First-principles data

We ran PET-MAD on the (0001) surface of Pd2PtCu4 in R-3m and found that its adsorption energy of intact H$_2$ from a machine-learned potential, with geometries optimized by the same potential is -0.09 eV. We ran PET-MAD on the Li$_2$MgNiAs$_2$ (110) surface in I-42d and found that its adsorption energy of intact H$_2$ from a machine-learned potential, with geometries optimized by the same potential is -0.07 eV.